{"formula": "α-Al2O3(0001) slab with a fluorinated surface holding 10.2 F per nm²", "case": "reaction Al* + 3 F* + 3 H2O(g) → Al vacancy + Al(OH)3(g) + 3 HF(g) at a top Al atom (originally bonded to 3 F and 3 O), after surface restructuring, in a cell of 1.37 nm²", "xc": "rev-vdW-DF2//r2SCAN+rVV10", "remark": "r2SCAN+rVV10 missed its lab check on which materials etch; the surface has many rebuilt forms, and lower ones may exist", "overall ΔE per removed atom [eV]": 5.49}